Calculated properties

We ran PBE0-D3(BJ) on the gas-phase reaction AsH2(nPr) → AsH2 + nPr and found that its reaction enthalpy for bond cleavage at 298 K is 250.5 kJ/mol and its entropy of reaction, ΔS$_{rxn}$ (T = 298 K, P = 1 bar) is 179 J/(mol K).

When the gas-phase reaction Al(N(CH3)2)2(EtCp) → Al(N(CH3)2)(EtCp) + N(CH3)2 is calculated with a collision-limit estimate on PBE0-D3(BJ) with Lindemann falloff (remark: not checked against measurements), the common logarithm of an upper bound to k in s⁻¹ at 300 °C, N$_2$ bath gas at 100 Pa is -9.8.

When MoO2Cl2 adsorbed on a full inhibitor layer of ethanol (bound by EtOH → C2H5O* + H*; 5.1 per nm²), less one molecule per cell, on clean (001) surface of C54-type TiSi$_2$ (1.57 nm² periodic slab model) is calculated with transition-state theory on optB88-vdW//r²SCAN+rVV10 (remark: not checked against measurements; the slab has a lower form; with estimated vibrations), the k$_B$ T² d ln k$_{des}$/dT for molecular desorption at 400 °C is 1.66 eV, the log10 of the rate constant for non-dissociative desorption in s⁻¹ at 250 °C is 1.9, the log10 of the rate constant for non-dissociative desorption in s⁻¹ at 400 °C is 5.5 and the log10 of the rate constant for non-dissociative desorption in s⁻¹ at 550 °C is 7.7.

We ran r²SCAN+rVV10//rev-vdW-DF2 on Al adatom layer on Al/Ni-terminated NiAl(110) (periodic surface cell of 0.94 square nanometres) (remark: not checked against measurements; at best metastable in rev-vdW-DF2) and found that its average formation energy per adsorbate at a coverage of 14.9 nm⁻², relative to bulk Al is -0.23 eV.

When a 180° domain wall on the (010) plane of Pca2_1 ZrO$_2$ (with the tetragonal pattern reversed and the polar layers shifted by half a cell, at +2% biaxial strain across the polar axis) is calculated with r²SCAN+rVV10 (remark: not checked against measurements), the wall energy is 250.6 mJ/m², the E$_b$ for whole-wall migration by one step, oxygen staying within its cation tetrahedron is 287.8 mJ/m², the change in polarization across the wall, with oxygen staying in its cation tetrahedron is 91.0 μC cm⁻² and the expansion across the domain wall is 3 pm.

When Zr-substituted brookite TiO$_2$ (2 Zr replacing Ti per 8 formula units) (one quasi-random cell, stress-free, space group Pc) is calculated with r²SCAN+rVV10 (remark: not checked against measurements; the brookite cell's phonons weren't tested), the length of the shortest cell axis is 5.228 Å, the median of the lattice constants a, b and c is 5.532 Å, the longest lattice parameter is 9.377 Å, the V$_f$.u. is 33.89 Å3 and the greatest distance of any atom from its ideal site is 0.16 Å.

When an O vacancy near the (11$\bar{2}$0)-oriented 4H-SiC/SiO$_2$ interface (2.2 Å deep in the a-SiO$_2$ layer measured from interface 2, bonded to 2 Si) is calculated with HSE06 (remark: one site in one model; one charge is only metastable; this method missed its lab check), the ε(+1/0) − E$_{VBM}$, 4H-SiC is -1.41 eV, the E$_{CBM}$ − ε(+1/0) in 4H-SiC is 4.55 eV, the thermodynamic charge-state transition energy (+1/0) measured from the valence band top of amorphous SiO$_2$ is 0.74 eV and the trap depth below the conduction band of amorphous SiO$_2$, +1/0 transition is 6.73 eV.

When an O atom (bonded to 3 In and 1 Ga at 1.86 to 2.37 Å) in non-crystalline In–Ga–Zn oxide with [In]:[Ga]:[Zn] = 10:1:1 (pristine structure from quench run 3) is calculated with HSE06 on r²SCAN geometries (remark: such values missed their lab check; a learned potential made the glass), the NQCC C_Q for ¹⁷O is -3.06 MHz.

When the reaction MoO2Cl2 → MoO2Cl* + Cl* (dissociative adsorption) on bare InAs(110) (1.57 nm² cell) is calculated with transition-state theory on HSE06-D3(BJ)//r²SCAN+rVV10 (remark: r2SCAN+rVV10 missed its lab check on barriers), the common logarithm of the rate constant in s⁻¹ for the adsorbed reactant to cross the barrier at 100 °C is 9.5, the common logarithm of the rate constant in s⁻¹ for the adsorbed reactant to cross the barrier at 200 °C is 10.2, the common logarithm of the rate constant in s⁻¹ for the adsorbed reactant to cross the barrier at 300 °C is 10.6 and the common logarithm of the rate constant in s⁻¹ for the adsorbed reactant to cross the barrier at 400 °C is 10.9.

When intact adsorbed acetic acid on hydroxylated (0001) slab of wurtzite ZnO (bridging OH: 5.6 nm⁻²) (surface concentration Γ = 0.92 nm⁻²) is calculated with r²SCAN on r²SCAN+rVV10 geometries (remark: the slab has an unscreened polarization field; at best metastable, as a reacted form is lower; a bond of the surface opens), the change in the vacuum energy level from the adsorbate-free to the adsorbate-covered surface is 1.03 eV.

When intact adsorbed SiH3(NMe2) on bare a-InGaZnO$_4$ (surface concentration Γ = 0.86 nm⁻²) is calculated with r²SCAN on r²SCAN+rVV10 geometries (remark: one small patch, and a learned potential made the glass; at best metastable, as a reacted form is lower), the change in the vacuum energy level from the adsorbate-free to the adsorbate-covered surface is -0.60 eV.

We ran r²SCAN+rVV10//rev-vdW-DF2 on CH3OH adsorbed on Ru(0001) precovered with 1.3 (EtCp) per nm² (1.59 nm² cell) (remark: the same calculation in rev-vdW-DF2 missed its lab check on clean surfaces) and found that its ΔE$_{ads}$ (negative for stable adsorption) is -0.80 eV.

When the reaction Si3H8(g) → Si2H5* + SiH3* (dissociative adsorption) at the two atoms of one dimer (bare Ge and bare Ge) on otherwise Cl-covered Ge(001)-2×1 (2.56 nm² cell) is calculated with r²SCAN+rVV10, the TS bond distance Si-Ge, shorter of the two bonds formed in the reaction is 2.82 Å, the distance between Si and Ge at the transition state, the longer of two bonds the reaction forms is 3.28 Å, the TS bond length of the Si–Si bond that is cleaved is 2.62 Å and the lower bound on ν‡ (imaginary mode, absolute value) is 49 cm-1.

We ran transition-state theory on PBE0-D3(BJ) on the gas-phase reaction Sb(OMe)3 + H2O → Sb(OH)(OMe)2 + MeOH (remark: not checked against measurements; the barrier from the reactants' complex may be much higher) and found that its log10 of the rate per molecule in s⁻¹ at a co-reactant partial pressure of 100 Pa and 200 °C is -1.7, its log10 of the rate per molecule in s⁻¹ at a co-reactant partial pressure of 100 Pa and 300 °C is -1.1 and its log10 of the rate per molecule in s⁻¹ at a co-reactant partial pressure of 100 Pa and 400 °C is -0.6.

We ran transition-state theory on ωB97M-V//r²SCAN+rVV10 with a CCSD(T) cluster correction on the etch step (*O)3Si(OH) + HF(g) → (*O)3SiF + H2O(g) (HF replacing OH, with a neighbouring group of the surface as the proton's relay) on amorphous SiO$_2$ with an OH coverage of 4.1 nm⁻² (initial Si site coordination: 4 O at 1.59/1.61/1.64/1.65 Å, A$_{cell}$ = 1.45 nm²) (remark: r2SCAN+rVV10 missed its lab check on barriers; one patch of a glass that a learned potential made; one site of one small amorphous model; the surface is metastable, as it has a lower form) and found that its log10 of the gas-surface reaction rate per open site in s⁻¹ at 1 Torr and 250 °C, gas phase as the initial state is 0.2, its log10 of the gas-surface reaction rate per open site in s⁻¹ at 1 Torr and 600 °C, gas phase as the initial state is 0.9, its lg(k/s⁻¹) at 25 °C, reactant already adsorbed is -2.1, its lg(k/s⁻¹) at 250 °C, reactant already adsorbed is 3.7 and its lg(k/s⁻¹) at 600 °C, reactant already adsorbed is 6.7.

We ran rev-vdW-DF2 on r²SCAN+rVV10 geometries on the reaction As-Se + H2O → As-OH + H-Se of one molecule with one As-Se bond in amorphous As2Se3 (at the bond with the lowest transition state found) (remark: barely checked against measurements; a learned potential made the glass; probably about 0.2 eV too low, to judge by coupled cluster on molecules; the molecule may have easier ways to react) and found that its barrier height from the molecule's lowest-energy configuration adjacent to the bond is 0.71 eV.

When interstitial C in the Ta(110) subsurface (energetically most favourable site up to 2.15 Å into the slab, at 1.6 C atoms per square nanometre) is calculated with BEEF-vdW on rescaled rev-vdW-DF2 geometries (remark: the same calculation in rev-vdW-DF2 missed its lab check on pure metals), the absorption energy E$_{abs}$ (C from gaseous CH$_4$ minus 2 H$_2$, negative values exothermic) is 0.23 eV and the relative energy vs. surface C is 0.12 eV.

When Au on Si's site next to interstitial C in diamond cubic Si [Fd-3m] (charge -2, Cs symmetry) is calculated with r2SCAN, the average C–Si bond length (3 bonds of the defect C, 64-site supercell, single k-point) is 1.829 Å and the net spin magnetic moment is 1 μB.

When a Hf atom (bonded to 7 O at 1.94 to 2.76 Å; 0.8 Å into the amorphous HfO2 from the interface) in a stack of amorphous La$_2$O$_3$/amorphous HfO$_2$ heterostructure is calculated with PBEsol ΔSCF on HSE06 geometries (remark: atoms' shifts narrowly missed their lab check; one small model of the interface; the frozen core made Hf's shifts 21% too large in test molecules), the ΔE$_B$(Hf 4f) referenced to the average line position inside the a-HfO$_2$ layer is -0.30 eV, the initial-state component of the hafnium 4f chemical shift from the mean peak position inside the amorphous HfO$_2$ is -0.28 eV and the core-hole screening contribution to the Hf 4f shift with respect to the average line in the interior of the amorphous HfO$_2$ is -0.02 eV.

We ran r²SCAN-D4//ωB97X-D3(BJ) on the AlF$_2$⁻ + Cl dissociation channel of electron attachment to an isolated AlF$_2$Cl molecule (remark: not checked against measurements) and found that its 0 K thermochemical threshold energy is 3.13 eV.

When an additional Cl atom in a-Ta$_4$N$_5$ (in one cell, at the most stable site, with nearby atoms Ta 2.52, Ta 2.54, N 2.65, N 2.65, N 2.73, Ta 2.73, Ta 2.96, Ta 3.17, Ta 3.20 Å away) is calculated with r2SCAN (remark: a most stable site has a host atom moved to another place, and a lower one may have been missed; a learned potential made the glass), the Cl Bader charge is -0.71 e, the partial atomic volume Ω_Cl (rough estimate) is 6.7 Å3 and the largest single-atom displacement in the host matrix (species: Ta) is 1.85 Å.

When gaseous Ti(OiPr)4 (name: tetraisopropoxotitanium (TTIP)) is calculated with binary-encounter-Bethe (BEB) theory on Hartree-Fock orbitals with an ωB97M-V threshold (remark: not checked against measurements; Hartree-Fock's electronic state may differ from DFT's), the ionization rate constant K$_{iz}$ for Maxwellian electrons at T$_e$ = 2 eV is 4.7e-16 m³/s, the ionization rate constant K$_{iz}$ for Maxwellian electrons at T$_e$ = 3 eV is 4.7e-15 m³/s, the ionization rate constant K$_{iz}$ for Maxwellian electrons at T$_e$ = 5 eV is 3.8e-14 m³/s and the ionization rate constant K$_{iz}$ for Maxwellian electrons at T$_e$ = 10 eV is 2.3e-13 m³/s.

When the gas-phase reaction MoOI2 → MoOI + I is calculated with optB88-vdW//PBE0-D3(BJ) (remark: not checked against measurements), the heat of reaction, ΔH, at 298 K is 311.2 kJ/mol.

We ran PW6B95-D3(BJ)//ωB97X-D3(BJ) on the gas-phase protolysis MoF6 + HN(CH3)2 → Mo(N(CH3)2)F5 + HF (remark: the same calculation in ωB97M-V missed its lab check on transition metals' reaction enthalpies) and found that its reaction enthalpy ΔH$_r$ (298 K) is -22.0 kJ/mol.